Calculations on hexagonal ZrNi2Be3 in P6/mmm (wavelength: 539, thickness: 10) with r²SCAN+rVV10 yield a minimum plasma energy over polarizations of 3.72 eV, an intermediate-to-maximum principal plasma frequency ratio of 0.57, a reflectance (539 nm) of 53 %, a Q_LSP (−ε′/ε″) at 539 nm of 0.27, a L* of 79 and a colour coordinate a* of 3.
With GGA-PBEsol, we obtain for cubic LiMgPtGe in F-43m (wavelength: 633, thickness: 10) a minimum plasma energy over polarizations of 6.27 eV, an intermediate-to-maximum principal plasma frequency ratio of 1, a width of the transparency window above the lowest plasmon of 0.00 eV, a reflectance (633 nm) of 22 %, a Q_LSP (−ε′/ε″) at 633 nm of 0.00 and a L* of 58.
Calculations on K2SnSb in Pbcm (wavelength: 633, thickness: 10) with r²SCAN yield a minimum plasma energy over polarizations of 0.46 eV, an intermediate-to-maximum principal plasma frequency ratio of 0.13, a width of the transparency window above the lowest plasmon of 0.00 eV, a reflectance (633 nm) of 35 %, a Q_LSP (−ε′/ε″) at 633 nm of 0.00 and a L* of 68.
Calculations on cubic Ti4O3N in Pm-3m with r²SCAN yield a minimum plasma energy over polarizations of 6.51 eV, an intermediate-to-maximum principal plasma frequency ratio of 1, a solar absorptance of a flat surface of 17 %, a visible light transmittance of a film 10 nm thick of 40 %, a Q_LSP (−ε′/ε″) at 633 nm of 1.93 and a reflectance (633 nm) of 82 %.
With r²SCAN+rVV10, we obtain for tetragonal Sc4TiN5 in I4/mmm a minimum plasma energy over polarizations of 2.42 eV, an intermediate-to-maximum principal plasma frequency ratio of 1, a solar absorptance of a flat surface of 64 %, a visible light transmittance of a film 10 nm thick of 63 %, a Q_LSP (−ε′/ε″) at 633 nm of 0.00 and a reflectance (633 nm) of 20 %.
Calculations on monoclinic Sr4NiZn3 in Pm (wavelength: 555, thickness: 200) with r²SCAN yield a minimum plasma energy over polarizations of 2.34 eV, an intermediate-to-maximum principal plasma frequency ratio of 0.63, a reflectance (555 nm) of 62 %, a Q_LSP (−ε′/ε″) at 555 nm of 0.92, a L* of 82.9 and a colour coordinate a* of 1.
Calculations on cubic perovskite barium bismuth oxide with r²SCAN yield a minimum plasma energy over polarizations of 4.06 eV, an intermediate-to-maximum principal plasma frequency ratio of 1, a solar absorptance of a flat surface of 51 %, a visible light transmittance of a film 10 nm thick of 96 %, a Q_LSP (−ε′/ε″) at 633 nm of 0.00 and a reflectance (633 nm) of 0.00 %.
With r²SCAN, we obtain for tetragonal Pr2SbO2 in I4/mmm a minimum plasma energy over polarizations of 0.23 eV, an intermediate-to-maximum principal plasma frequency ratio of 1, a solar absorptance of a flat surface of 52 %, a visible light transmittance of a film 200 nm thick of 60 %, a Q_LSP (−ε′/ε″) at 555 nm of 0.00 and a reflectance (555 nm) of 8 %.
Calculations on MgZr4N5 in C2/m with r²SCAN yield a minimum plasma energy over polarizations of 4.62 eV, an intermediate-to-maximum principal plasma frequency ratio of 0.81, a solar absorptance of a flat surface of 32 %, a visible light transmittance of a film 200 nm thick of 0.00 %, a Q_LSP (−ε′/ε″) at 555 nm of 1.91 and a reflectance (555 nm) of 70 %.
With r²SCAN, we obtain for cubic Zr4Pd2N in Fd-3m (wavelength: 633, thickness: 10) a minimum plasma energy over polarizations of 2.05 eV, an intermediate-to-maximum principal plasma frequency ratio of 1, a reflectance (633 nm) of 52 %, a Q_LSP (−ε′/ε″) at 633 nm of 0.07, a L* of 72 and a colour coordinate a* of 8.
With r²SCAN, we obtain for trigonal NiTa8C4S8 in P-3m1 (wavelength: 555, thickness: 200) a minimum plasma energy over polarizations of 0.74 eV, an intermediate-to-maximum principal plasma frequency ratio of 1, a reflectance (555 nm) of 29 %, a Q_LSP (−ε′/ε″) at 555 nm of 0.00, a L* of 61.8 and a colour coordinate a* of 0.00.
Calculations on tetragonal SrGa3Ge in I4mm (wavelength: 633, thickness: 10) with r²SCAN+rVV10 yield a minimum plasma energy over polarizations of 2.38 eV, an intermediate-to-maximum principal plasma frequency ratio of 1, a reflectance (633 nm) of 60 %, a Q_LSP (−ε′/ε″) at 633 nm of 0.00, a L* of 82 and a colour coordinate a* of 1.
With GGA-PBEsol, we obtain for half-Heusler MgPtSb in F-43m (wavelength: 633, thickness: 10) a minimum plasma energy over polarizations of 6.13 eV, an intermediate-to-maximum principal plasma frequency ratio of 1, a reflectance (633 nm) of 33 %, a Q_LSP (−ε′/ε″) at 633 nm of 0.22, a L* of 56 and a colour coordinate a* of 10.
With GGA-PBEsol, we obtain for orthorhombic Na2PdP in Cmcm (wavelength: 633, thickness: 10) a minimum plasma energy over polarizations of 1.41 eV, an intermediate-to-maximum principal plasma frequency ratio of 0.86, a reflectance (633 nm) of 34 %, a Q_LSP (−ε′/ε″) at 633 nm of 0.00, a L* of 62 and a colour coordinate a* of 8.
With r²SCAN, we obtain for Hf2FeAl3 in R-3m (wavelength: 633, thickness: 10) a minimum plasma energy over polarizations of 3.55 eV, an intermediate-to-maximum principal plasma frequency ratio of 0.78, a reflectance (633 nm) of 51 %, a Q_LSP (−ε′/ε″) at 633 nm of 0.00, a L* of 76 and a colour coordinate a* of 0.00.
With r²SCAN, we obtain for monoclinic La5Te7 in C2/m a minimum plasma energy over polarizations of 0.74 eV, an intermediate-to-maximum principal plasma frequency ratio of 0.48, a solar absorptance of a flat surface of 73 %, a visible light transmittance of a film 10 nm thick of 65 %, a Q_LSP (−ε′/ε″) at 633 nm of 0.00 and a reflectance (633 nm) of 26 %.
Calculations on cubic AuSb in Fm-3m (wavelength: 633, thickness: 10) with r²SCAN yield a minimum plasma energy over polarizations of 9.93 eV, an intermediate-to-maximum principal plasma frequency ratio of 1, a reflectance (633 nm) of 79 %, a Q_LSP (−ε′/ε″) at 633 nm of 1.25, a L* of 90 and a colour coordinate a* of 4.
Calculations on tetragonal NdAuGa3 in I4mm (wavelength: 300, thickness: 10) with GGA-PBEsol yield a minimum plasma energy over polarizations of 3.93 eV, an intermediate-to-maximum principal plasma frequency ratio of 1, a reflectance (300 nm) of 62 %, a Q_LSP (−ε′/ε″) at 300 nm of 0.71, a L* of 83 and a colour coordinate a* of 0.00.
Calculations on hexagonal Y2In in P63/mmc (wavelength: 633, thickness: 10) with r²SCAN yield a minimum plasma energy over polarizations of 2.34 eV, an intermediate-to-maximum principal plasma frequency ratio of 0.60, a reflectance (633 nm) of 47 %, a Q_LSP (−ε′/ε″) at 633 nm of 0.04, a L* of 72 and a colour coordinate a* of 1.
Calculations on L10 MnGa in P4/mmm (wavelength: 633, thickness: 10) with r²SCAN yield a minimum plasma energy over polarizations of 5.56 eV, an intermediate-to-maximum principal plasma frequency ratio of 0.81, a reflectance (633 nm) of 50 %, a Q_LSP (−ε′/ε″) at 633 nm of 0.00, a L* of 77 and a colour coordinate a* of -2.
Calculations on Pr4AsSe3 in I4/mmm with r²SCAN+rVV10 yield a minimum plasma energy over polarizations of 3.91 eV, an intermediate-to-maximum principal plasma frequency ratio of 1, a solar absorptance of a flat surface of 42 %, a visible light transmittance of a film 10 nm thick of 83 %, a Q_LSP (−ε′/ε″) at 633 nm of 0.53 and a reflectance (633 nm) of 33 %.
With r²SCAN+rVV10, we obtain for tetragonal KBaCu2Te4 in I4mm a minimum plasma energy over polarizations of 0.12 eV, an intermediate-to-maximum principal plasma frequency ratio of 1, a solar absorptance of a flat surface of 50 %, a visible light transmittance of a film 10 nm thick of 85 %, a Q_LSP (−ε′/ε″) at 633 nm of 0.00 and a reflectance (633 nm) of 38 %.
Calculations on triclinic La4MgTi3O12 in P-1 with r²SCAN yield a minimum plasma energy over polarizations of 0.64 eV, an intermediate-to-maximum principal plasma frequency ratio of 0.74, a solar absorptance of a flat surface of 84 %, a visible light transmittance of a film 10 nm thick of 87 %, a Q_LSP (−ε′/ε″) at 633 nm of 0.00 and a reflectance (633 nm) of 15 %.
Calculations on A15 V3Ge in Pm-3n (wavelength: 633, thickness: 10) with GGA-PBEsol yield a minimum plasma energy over polarizations of 3.47 eV, an intermediate-to-maximum principal plasma frequency ratio of 1, a reflectance (633 nm) of 62 %, a Q_LSP (−ε′/ε″) at 633 nm of 0.06, a L* of 82 and a colour coordinate a* of 1.